Calculated properties

- CH$_{3}$-functionalized a-SiO$_{2}$ with 4.1 Si-CH$_{3}$ sites per nm², surface Si atom (bonded to 3 O, and to F of the adsorbate; 1.5 Å below the adsorbate-free surface's top heavy atom) beside reacted atomic F (bonded to the surface, from which CH3 came loose), surface coverage 0.69 nm⁻²: r2SCAN ΔSCF on r2SCAN+rVV10 geometries (remark: its lab check passed, but had no case like this; one small patch, and a learned potential made the glass; other products may be lower) core-level Si 2p3/2 binding energy (from the vacuum level of the adsorbate-free surface, calibrated to one measured line) 108.52 eV, core-level Si 2p3/2 binding-energy shift (relative to the substrate's own line) 0.43 eV, initial-state part of the Si 2p3/2 shift (relative to the substrate's own line) 0.11 eV, final-state (screening) part of the Si 2p3/2 shift (relative to the substrate's own line) 0.32 eV